Simulation summary

crystal	symmetry	system	theory	result
zinc-blende SnGe	-	-	PW91	density of states within about 0.4 eV of the Fermi level 0.081 states/eV per atom
Ge2Si3	P-1, #2	neutral Ge vacancy defect (next to 1 Ge and 3 Si), 30-atom cell	PBEsol	mean outward shift of the defect site's first shell of neighbours -0.375 Å; largest shift of a host atom 0.483 Å
Al4NiCu3	Im-3m, #229	-	MACE-MPA-0 (machine-learned potential)	volume 12.8 Å³ per atom
Sb6STe8	C2/m, #12	free-standing 2D crystal, 1 layer	LDA	ionization potential 5.00 eV